formula	space group	method	result
Pt3Ni2Sr	P6/mmm	DFT (r2SCAN)	Drude plasma energy ħΩ_p 3.57 eV; Fermi velocity v_F (rms) 3.81 ×10⁵ m/s; bulk resistivity × electron mean free path 16.0 ×10⁻¹⁶ Ω m²; lowest plasma frequency ω_p 2.91 eV; maximum plasma frequency 3.85 eV; ρλ product along the best axis 14.4 ×10⁻¹⁶ Ω m²
TiNbCu4	Immm	DFT (r2SCAN)	Nb quadrupolar coupling magnitude 74.0 MHz; max. NQR freq. (Nb) 12.3 MHz; V_zz(Cu) 3.29 ×10²¹ V/m²; EFG asymmetry (Cu) 0.01; Cu quadrupolar coupling magnitude 17.5 MHz; max. NQR freq. (Cu) 8.75 MHz